Within r2SCAN, Mn2SnGe [P-1] is found to have a density of 6.94 g/cm³, a decomposition energy ΔE_d (compound minus competing phases) of 63 meV atom⁻¹, an E_coh of 3.47 eV atom⁻¹ and a density of states at the Fermi level of 0.44 per eV per atom.
Within r2SCAN, C15 CaNi2 [Fd-3m] (remark: the magnetic order is undecided) is found to have a site magnetic moment (max.) of 0.25 μB, a magnetisation μ_0M of 0.10 T, a modulus of the electron spin polarization P(E_F) of 16 % and a magnetic energy difference ΔE = E_other − E_FM (lowest-energy other order) of 3 meV per magnetic atom.
The (10-11) surface of V4CP2 [P-62m] was studied in r2SCAN, where its surface energy γ equals 2.37 J/m^2.
Cu2MnWTe5 [P3] was studied in r2SCAN+rVV10 (remark: the magnetic order is undecided), where its magnetic moment equals 0.41 μB/atom.